First-principles data

dissociation of gaseous BH$_{2}$(SiH$_{3}$) into BH$_{2}$ and SiH$_{3}$ by CCSD(T)//ωB97X-D3(BJ) (remark: not checked against measurements) -> BDE at 0 K 3.64 eV
free-standing (101) slab of tetragonal (P42/nmc) HfO$_{2}$ with 6 cation layers, planes indexed in a 3.6 Å × 3.6 Å × 5.2 Å cell, no surface passivation, 2 substitutional Gd (Hf site, 2nd cation layer) and 1 vacant O site per 45 Å² cell by r2SCAN on r2SCAN+rVV10 geometries (remark: not checked against measurements; the doped film is only metastable) -> solution energy with chemical potentials set by bixbyite-type Gd$_{2}$O$_{3}$ and m-HfO$_{2}$ -0.718 eV per Gd, ΔE$_{vac}$(doped) − ΔE$_{vac}$(undoped) with ΔE$_{vac}$ taken as dopant-side face minus far face -1.22 eV
AlMe2(OiPr) adsorbed on hydroxylated monoclinic HfO2(-111), with 2.3 terminal OH and 2.3 bridging OH per nm², coverage 0.76 per nm², intact by r2SCAN+rVV10 (remark: not checked against measurements; counts from the monomer, though the vapour can be largely dimers) -> ΔE$_{ads}$ (negative means binding) -3.25 eV
CHCCHCO(a) → CCCHCO(a) + H(a) on the Ru(10-11) facet by harmonic transition-state theory on r2SCAN+rVV10//rev-vdW-DF2 (remark: the same calculation in rev-vdW-DF2 missed its lab check on barriers) -> log10 of the rate constant of the forward reaction in s⁻¹ at 200 °C 3.8, log10 of the rate constant of the forward reaction in s⁻¹ at 300 °C 5.5, log10 of the rate constant of the forward reaction in s⁻¹ at 400 °C 6.7, log10 of the reverse rate coefficient in s⁻¹ per surface site at 300 °C, for unit coverages of the reacting species 5.3, common logarithm of the reaction probability per molecule striking the surface from the gas at 300 °C 0.0
amorphous Si3N4 with 4.3 NH2 and 4.3 NH per nm², reaction [C3H6Cl2Si]H* + RuO4 → [C3H6Cl2Si]ORuO2(OH)* at a full inhibitor layer of trichloro(propyl)silane (bound by Si(nPr)Cl3 + H* → SiC3H7Cl2* + HCl; 2.6 per nm²), 1.16 nm² cell, gas at 10 Pa by transition-state theory on HSE06-D3(BJ)//r2SCAN+rVV10 (remark: not checked against measurements; its edge-sharing tetrahedra may be unusually reactive; its electronic state is in doubt; one patch of a glass that a learned potential made; the slab has a lower form; with estimated vibrations) -> Arrhenius activation energy E$_{a}$ with the adsorbed state as initial state, T = 250 °C 0.94 eV, decadic logarithm of the rate coefficient in s⁻¹ for reaction out of the adsorbed state at 250 °C 3.1, log10 of the backward rate constant (s⁻¹) at 250 °C -8.8, log10 of the probability of reaction per gas-surface collision at 250 °C -9.5
Cu2O(100) with 5.6 bridging OH per nm² (a model of copper's native oxide), carrying the product of Mo(CO)6 → Mo(CO)5* + CO, reaction Mo(CO)5* + H2 → Mo(CO)5(H2) (which leaves the surface), 1.43 nm² surface unit cell, gas-phase pressure of 10 Pa by transition-state theory on rev-vdW-DF2//r2SCAN+rVV10 (remark: not checked against measurements; a structure isn't fully relaxed; an upper limit; the final products' energy is unknown) -> log10(r$_{net}$ / s⁻¹) per site at 150 °C, competing reactions neglected -4.5, log10(r$_{net}$ / s⁻¹) per site at 250 °C, competing reactions neglected -2.9, log10(r$_{net}$ / s⁻¹) per site at 350 °C, competing reactions neglected -1.8, log10(r$_{net}$ / s⁻¹) per site at 450 °C, competing reactions neglected -1.0
hydroxylated monoclinic ZrO$_{2}$(-111) facet bearing 4.5 bridging OH groups per square nanometer, reaction O-H* + Ru(tmm)(CO)3 → O-Ru(CO)3(tmm·H)* (Ru(tmm)(CO)3 = tricarbonyl(trimethylenemethane)ruthenium) at a full inhibitor layer of acetylacetone (enol) (bound by Hacac + OH* → C5H7O2* + H2O; 3.0 per nm²), 1.33 nm² surface unit cell, gas-phase pressure of 10 Pa by transition-state theory on r2SCAN+rVV10 (remark: not checked against measurements; from a constrained structure, not a true saddle; with estimated vibrations) -> Arrhenius activation energy E$_{a}$ with the adsorbed state as initial state, T = 250 °C 3.38 eV, log10 of the pre-exponential factor for the reaction from the adsorbed state in s⁻¹ at 250 °C 13.2, decadic logarithm of the rate coefficient in s⁻¹ for reaction out of the adsorbed state at 250 °C -19.3, log10 of the probability of reaction per gas-surface collision at 250 °C -33.4
CHCC* → CH* + C2* on Si-terminated CoSi$_{2}$(111) with 16.1 preadsorbed Si atoms/nm², supercell area of 1.12 nm² by harmonic transition-state theory on RPBE//rev-vdW-DF2 (remark: the barrier may be too high, as the path starts above the reactants' lowest state; the surface itself rearranges) -> log10 of the rate constant of the forward reaction in s⁻¹ at 200 °C -15.9, log10 of the rate constant of the forward reaction in s⁻¹ at 300 °C -10.9, log10 of the rate constant of the forward reaction in s⁻¹ at 400 °C -7.4
NbSi2 (P6222), Ge on Nb's site by PBEsol + defect scattering theory (remark: not checked against measurements) -> isotropic average of the dilute-limit defect resistivity per at.% 63.7 μΩ cm per at.%
gas-phase fragmentation of the InH$_{2}$Br⁻ anion to H⁻ and neutral InHBr by ωB97M-V//ωB97X-D3(BJ) (remark: not checked against measurements) -> fragmentation energy at 0 K 3.28 eV
fluorinated m-ZrO$_{2}$(-111), F areal density 18.0 × 10¹⁴ cm⁻², reaction Zr* + 4 F* + 2 HBr(g) → Zr vacancy + ZrF2Br2(g) + 2 HF(g) at a top Zr atom (originally bonded to already come out onto the surface, 6.4 Å from its site, and has 6 F), rebuilt surface geometry, in-plane cell area 1.33 nm² by ωB97M-V//r2SCAN+rVV10 (remark: r2SCAN+rVV10 missed its lab check on which materials etch; the surface has many rebuilt forms, and lower ones may exist; the surface is metastable, as it has a lower form) -> overall reaction energy per removed atom 2.96 eV
one Ti atom on free-standing monolayer 1H-MoS$_{2}$ with one S vacancy in the top face, under 6% biaxial tensile strain, as-landed position, atom supplied from below by r2SCAN+rVV10 (remark: this method missed its lab check) -> height above the mid-plane of the sheet -1.38 Å
Hf$_{0.5}$Zr$_{0.5}$O$_{2}$ + 12.5 at.% Lu + 12.5 at.% Ta (cation basis), orthorhombic Pbca, antipolar, σ = 0, single SQS configuration, Hf$_{12}$Zr$_{12}$Lu$_{4}$Ta$_{4}$O$_{64}$ by LDA (remark: not checked against measurements) -> energy referenced to the polar Pca21 structure -16.3 meV per formula unit
gas-phase reaction Al(iBu)3 + NH3 → Al(iBu)2(NH2) + isobutane by ωB97M-V//PBE0-D3(BJ) (remark: not checked against measurements) -> ΔrH(298 K) -100.5 kJ/mol, Gibbs energy change on reaction at 298 K and 1 bar -108 kJ/mol, Gibbs energy change on reaction at 500 K and 1 bar -116 kJ/mol, Gibbs energy change on reaction at 700 K and 1 bar -124 kJ/mol
I⁻ production by DEA to gas-phase GeH$_{2}$I with GeH$_{2}$ as the neutral fragment by B2GP-PLYP-D3(BJ)//ωB97X-D3(BJ) (remark: not checked against measurements) -> E$_{th}$ (thermochemical, 0 K) -1.02 eV
hydrogenated amorphous silicon carbonitride (a-SiCN:H, 21 at.% H, Si$_{46}$N$_{32}$C$_{26}$H$_{28}$ cell), reaction Si-H + HF → Si-F + H2 of one molecule with one Si-H bond, single site chosen for low TS energy, bond length: 1.49 Å, attacked Si coordination: 1 H + 1 N + 2 C, leaving H coordination: 1 Si by r2SCAN on r2SCAN+rVV10 geometries (remark: the same calculation in r2SCAN+rVV10 missed its lab check on reaction energies; the glass is a bond-switching model; other bonds change too; this glass's gap and easiest reactions may be those of defects) -> reaction energy ΔE (from the isolated molecule and bare glass, byproduct released as gas, negative if favorable) -1.60 eV
gaseous TiCl3(OiPr), name: trichloro(isopropoxo)titanium by PBE0-D3(BJ)//ωB97X-D3(BJ) (remark: not checked against measurements; the ion is at best metastable) -> adiabatic IP 10.01 eV
gas-phase dissociative ionization e⁻ + Re(O)Me → ReMe + O⁺ + 2 e⁻ by r2SCAN-D4//ωB97X-D3(BJ) (remark: not checked against measurements; includes a large, rough spin-orbit shift) -> E$_{th}$ (thermochemical, 0 K) 20.62 eV
gas-phase dissociative electron attachment e⁻ + Ru(CNMe) → Ru + CNMe⁻ (as loosely held pieces), CNMe: methyl isocyanide by PBE0-D3(BJ)//ωB97X-D3(BJ) (remark: not checked against measurements; an atom's spin-orbit lowering may be too small) -> E$_{th}$ (thermochemical, 0 K) 2.25 eV
gaseous Ta(CF3)F4⁻, doublet, anion of: tetrafluoro(trifluoromethyl)tantalum by ωB97X-D3(BJ) -> q$_{Hirshfeld}$(Ta) 0.59 e, net charge on the trifluoromethyl ligand from Hirshfeld population analysis -0.38 e, Hirshfeld charge on each terminal F atom bonded to the central Ta -0.30 e, Hirshfeld spin population on the Ta atom 0.81, Hirshfeld spin density on the CF3 group 0.08, unpaired spin population on each terminal F of the central Ta from Hirshfeld analysis 0.04
PtAl$_{2}$ (Fm-3m, #225), Pt on Al's site paired with one Al vacancy by r2SCAN (remark: not checked against measurements; its lowest form is 2 × Al vacancy plus Pt interstitial; a lower path may exist) -> migration volume ΔV$_{m}$ 6.2 Å³, attempt frequency from Vineyard theory 17 THz, magnitude of the unstable-mode frequency at the saddle point 2.9 THz
gas-phase protolysis Cu(hfac)(vtms) + HCl → Cu(vtms)Cl + Hhfac, Hhfac: hexafluoroacetylacetone (enol), hfac: hexafluoroacetylacetonate, vtms: vinyltrimethylsilane, SiC5H12 by ωB97X-D3(BJ) -> S(TS) − S(separated reactants) at 298 K and 1 bar on the singlet spin surface -155.4 J/(mol K), zero-point energy correction to the activation enthalpy from separated reactants (singlet pathway) 0.9 kJ/mol
saddle point for C migration into the Al/Sc-terminated (111) surface of Al$_{3}$Sc, 1.1 C/nm², most stable subsurface site at depth ≤ 2.15 Å ↔ most stable site at depth 2.15–4.3 Å by rev-vdW-DF2 -> C height above the topmost atoms of the clean surface -3.69 Å, C–Al nearest-neighbour distance 1.92 Å, C–Sc nearest-neighbour distance 2.18 Å, AIM atomic charge q_C -2.48 e
BN (F-43m), Na on B's site by DD-RSH-CAM (remark: this charge state isn't settled) -> d$_{min}$(Na–N), q = -1 1.85 Å, sodium displacement from the lattice site in the -1 charge state 0.13 Å, d$_{min}$(Na–N), q = -2 1.87 Å, sodium displacement from the lattice site in the -2 charge state 0.00 Å